Calculated properties

| Crystal | Space group | Theory | Remark | Energy relative to the I4/mmm structure [meV/atom] |
|---|---|---|---|---|
| SnSe | P6_3mc | RPA@r2SCAN | doubtful: it includes the strain energy of another functional's geometry | 153.2 |